DFT results

[transition-state theory on rev-vdW-DF2//r²SCAN+rVV10] amorphous SiO2 with 4.1 OH per nm², (1-ethyl-1,4-cyclohexadiene)(ethylbenzene)ruthenium adsorbed on a full inhibitor layer of trimethoxy(propyl)silane (bound by Si(nPr)(OMe)3 + H* → SiC5H13O2* + CH4O; 2.8 per nm²), less one molecule per cell,, 1.45 nm² cell (remark: not checked against measurements; one patch of a glass that a learned potential made; the slab has a lower form; with estimated vibrations): Arrhenius E_des for intact molecular desorption at 250 °C = 0.78 eV, log10 k_des (k_des in s⁻¹) for desorption of the intact molecule at 150 °C = 9.7, log10 k_des (k_des in s⁻¹) for desorption of the intact molecule at 250 °C = 11.5, log10 k_des (k_des in s⁻¹) for desorption of the intact molecule at 350 °C = 12.7